DFT results

When C5 Sc7 (C2/m, No. 12) is calculated with r2SCAN+rVV10 (remark: with most of the surface rearranged), the elongation of the equilibrium crystal shape is 1.16, the Wulff shape flatness is 1.29, the percentage of total facet area from the dominant form in the equilibrium morphology is 31 %, the average surface energy of the equilibrium crystal shape is 1.41 J m-2, the nanoparticle formation energy (size 5 nm) is -0.405 eV per atom and the sphericity of the equilibrium crystal shape is 0.89.

When N7 Si4 Ta1 (P63mc, No. 186) is calculated with r2SCAN meta-GGA, the net magnetization is 0.00 μB per atom.

We ran r2SCAN meta-GGA on Mg4 Si4 Sr3 (I4/mmm, No. 139) (elements: metals) and found that its lowest antisite pair formation energy is 2.24 eV.

When zirconium digermanide (P6222, No. 180) is calculated with r2SCAN meta-GGA, the shear elastic modulus is 90 GPa and the modulus of elasticity is 216 GPa.

When As1 Cd1 Rb1 (P4/nmm, No. 129) is calculated with HSE06 hybrid DFT, the calculated bandgap is 0.75 eV.

We ran r2SCAN meta-GGA on Ga1 O6 Y3 (Cmc21, No. 36) and found that its K_0 is 150 GPa.

When B4Se3S3 (P-62c) is calculated with optB86b-vdW, the heat of formation is -0.21 eV per atom.

We ran r2SCAN meta-GGA on ordered Ba0.5Sr0.5F2 (P4/mmm, No. 123) and found that its shear elastic modulus is 30 GPa and its modulus of elasticity is 78 GPa.

We ran evGW0 on tin tetrachloride (P21/c, No. 14) and found that its calculated bandgap is 6.72 eV.

When Mn4Co4Rh4SnSb3 (P4mm) is calculated with r2SCAN meta-GGA, the crystal density is 9.71 g/cm3, the energy relative to competing phases is 38 meV per atom, the atomization energy per atom is 4.38 eV per atom and the density of states at the Fermi level is 0.21 per eV per atom.

We ran DD-r2SCANH with spin-orbit coupling on double perovskite Ba2MgWO6 (Fm-3m) and found that its E_g^dir − E_g (DD-r2SCANH) is 0.06 eV.

We ran r2SCAN meta-GGA on B1 Hf2 N1(0001) surface (P-6m2, No. 187) and found that its surface energy γ is 2.62 J m-2.